Calculated properties

Compound	Symmetry	Case	Theory	Remark	Result
dissociation of adsorbed CH3F into adsorbed CH3 and F on Mo(110)	-	-	r2SCAN+rVV10//rev-vdW-DF2	not checked against measurements	reaction energy (each species adsorbed separately) -2.52 eV
C (carbon)	Fd-3m	O on a lattice site paired with As on a lattice site, most stable configuration of each charge state	r2SCAN	the pair may not be bound	relaxation volume (charge +2, Fermi level at the valence band top) 13.6 Å³; relaxation volume (charge +2, Fermi level at the conduction band bottom) 15.3 Å³; slope of the formation energy with tensile biaxial strain in the (001) plane (charge +2, Fermi level at the valence band top, minimum over orientations) -734 meV/%; slope of the formation energy with tensile biaxial strain in the (001) plane (charge +2, Fermi level at the valence band top, maximum over orientations) -589 meV/%; slope of the formation energy with tensile strain under uniaxial stress along [110] (charge +2, Fermi level at the valence band top, minimum over orientations) -462 meV/%; slope of the formation energy with tensile strain under uniaxial stress along [110] (charge +2, Fermi level at the valence band top, maximum over orientations) -262 meV/%
PtF2 adsorbed on Si-terminated PtSi(011) (axes b < a < c)	-	-	optB88-vdW//rev-vdW-DF2	the same calculation in rev-vdW-DF2 missed its lab check; some starts fell apart, so it may be short-lived	adsorption energy (negative if bound) -3.48 eV; formation energy (against Pt(s), HF(g) and H2(g)) 0.90 eV
Zr(NMe2)4 adsorbed on amorphous HfO2 with 6.7 OH per nm²	-	coverage 0.84 per nm², reacted: ZrC8H25N4 (with H from the surface, on Hf and O)	HSE06-D3//r2SCAN+rVV10	not checked against measurements; one small patch, and a learned potential made the glass; other products may be lower	reactive adsorption energy from the gas (negative if exothermic) -2.98 eV